At the DFT-PBEsol level, Ni<sub>2</sub>TiSn (space group Fm-3m, no. 225) (crystal structure from r2SCAN) (remark: the lattice has imaginary phonons at 295 K in one or more functionals) shows a v<sub>F</sub> (Fermi-surface average) of 3.45 ×10⁵ m/s.

At the DFT-PBEsol level, Rh<sub>5</sub>Si<sub>3</sub> (space group Pbam, no. 55) (r2SCAN-relaxed structure, c < a < b) shows a v<sub>F</sub> (Fermi-surface average) of 2.83 ×10⁵ m/s.

According to DFT-PBEsol, B2 ScRu (space group Pm-3m, no. 221) (crystal structure from r2SCAN) has a v<sub>F</sub> (Fermi-surface average) of 6.97 ×10⁵ m/s.

At the DFT-PBEsol level, B2 PdCu (crystal structure from r2SCAN) shows a v<sub>F</sub> (Fermi-surface average) of 6.33 ×10⁵ m/s.

At the DFT-HSE06 level, LuCu<sub>4</sub>Al<sub>8</sub> (space group I4/mmm, no. 139) (crystal structure from r2SCAN) shows a v<sub>F</sub> (Fermi-surface average) of 8.30 ×10⁵ m/s.

At the DFT-HSE06 level, NaPb3 (space group Pm-3m) (r2SCAN structure) shows a v<sub>F</sub> (Fermi-surface average) of 11.6 ×10⁵ m/s.

At the DFT-r2SCAN level, SrRh6As4 (space group P-6m2) (r2SCAN structure) shows a v<sub>F</sub> (Fermi-surface average) of 3.63 ×10⁵ m/s.

At the DFT-PBEsol level, YPt<sub>2</sub>Si (space group Pnma, no. 62) (structure relaxed with r2SCAN, axes chosen so that a > b > c) shows a v<sub>F</sub> (Fermi-surface average) of 3.79 ×10⁵ m/s.

According to LAK, ZrCuSi (space group Pnma, no. 62) (structure optimized with r2SCAN, axes chosen so that c > a > b) has a v<sub>F</sub> (Fermi-surface average) of 4.03 ×10⁵ m/s.

According to DFT-PBEsol, ScNi<sub>2</sub>Si<sub>2</sub> (space group I4/mmm, no. 139) (crystal structure from r2SCAN) has a v<sub>F</sub> (Fermi-surface average) of 4.66 ×10⁵ m/s.

According to DFT-r2SCAN, CuPtAsS<sub>2</sub> (space group Cmc2<sub>1</sub>, no. 36) (geometry optimized at the r²SCAN level, axis convention a < c < b) (remark: its Fermi surface is small, so slight doping could change this greatly; it has a gap, or nearly one, in some functional, so may be no metal) has a v<sub>F</sub> (Fermi-surface average) of 2.56 ×10⁵ m/s.

According to DFT-r2SCAN, NbNiTe5 (space group Cmcm) (r2SCAN structure, axes a < b < c) (remark: without dispersion, so weakly bound layers or chains may lie too far apart) has a v<sub>F</sub> (Fermi-surface average) of 6.56 ×10⁵ m/s.

At the DFT-PBEsol level, ScCd<sub>3</sub> (space group P6<sub>3</sub>/mmc, no. 194) (crystal structure from r2SCAN) shows a v<sub>F</sub> (Fermi-surface average) of 5.50 ×10⁵ m/s.

At the LAK level, YGaI (space group P-3m1, no. 164) (crystal structure from r2SCAN) (remark: without dispersion, so weakly bound layers or chains may lie too far apart) shows a v<sub>F</sub> (Fermi-surface average) of 2.79 ×10⁵ m/s.

According to DFT-PBEsol, TiOsP (space group P-62m, no. 189) (crystal structure from r2SCAN) has a v<sub>F</sub> (Fermi-surface average) of 2.40 ×10⁵ m/s.

At the LAK level, Sc3RuC4 (space group C2/m) (r2SCAN structure, axes b < c < a) shows a v<sub>F</sub> (Fermi-surface average) of 4.24 ×10⁵ m/s.

According to DFT-PBEsol, A15 Mo3Al (space group Pm-3n) (r2SCAN structure) has a v<sub>F</sub> (Fermi-surface average) of 5.02 ×10⁵ m/s.

At the DFT-PBEsol level, LuOsB<sub>2</sub> (space group Pnma, no. 62) (structure optimized with r2SCAN, axes chosen so that c > a > b) shows a v<sub>F</sub> (Fermi-surface average) of 2.34 ×10⁵ m/s.

According to r2SCAN with spin–orbit coupling, BaAu (space group Pnma, no. 62) (r2SCAN-relaxed structure, b < c < a) has a v<sub>F</sub> (Fermi-surface average) of 3.78 ×10⁵ m/s.

At the LAK level, LaRuGe<sub>3</sub> (space group I4mm, no. 107) (crystal structure from r2SCAN) shows a v<sub>F</sub> (Fermi-surface average) of 6.10 ×10⁵ m/s.

According to r2SCAN with spin–orbit coupling, ZrNi<sub>4</sub>P<sub>2</sub> (space group P4<sub>2</sub>/mnm, no. 136) (crystal structure from r2SCAN) has a v<sub>F</sub> (Fermi-surface average) of 2.63 ×10⁵ m/s.

At the DFT-PBEsol level, Ni<sub>5</sub>Al<sub>3</sub> (space group Cmmm, no. 65) (r2SCAN-relaxed structure, c < a < b) shows a v<sub>F</sub> (Fermi-surface average) of 4.08 ×10⁵ m/s.

At the r2SCAN with spin–orbit coupling level, 1T-iridium ditelluride (crystal structure from r2SCAN) (remark: without dispersion, so weakly bound layers or chains may lie too far apart) shows a v<sub>F</sub> (Fermi-surface average) of 5.94 ×10⁵ m/s.

At the LAK level, V<sub>2</sub>B<sub>3</sub> (space group Cmcm, no. 63) (r2SCAN-relaxed structure, c < a < b) shows a v<sub>F</sub> (Fermi-surface average) of 4.42 ×10⁵ m/s.